DFT results

Compound, Symmetry, expt., Theory, Result
Tl2O (thallium(I) oxide), P-4m2, Tl2O (R-3m): density = 10.45 g/cm³, rev-vdW-DF2, density ρ 9.38 g/cm^3
ordered W0.5Mo0.5B2, P-6m2, -, r2SCAN, elastic shear modulus 238 GPa; Young's modulus E 574 GPa
Li1 Mn2 N1 Rh1, P4/mmm, -, r2SCAN, density ρ 6.76 g/cm^3; cohesive energy of the solid 4.11 eV atom⁻¹; D(EF) 0.217 per eV per atom
Cd1 Mg2 P2, P3m1, -, HSE06, theoretical minimum direct band gap 1.72 eV
tavorite-type lithium cobalt fluorosulfate, -, -, r²SCAN+U, heat of formation -1.95 eV atom⁻¹
Cr1 Li1 Se2, R-3m, -, PBE, magnetic moment per atom 0.00 μ_B/atom
AcOCl (actinium oxychloride), P4/nmm, density = 7.23 g/cm³ (tetragonal), r²SCAN+rVV10, density ρ 7.26 g/cm^3; energy relative to competing phases -244 meV per atom; cohesive energy of the solid 6.26 eV atom⁻¹
As4 Ga2 Sr3, C2/c, -, HSE06, theoretical minimum direct band gap 1.46 eV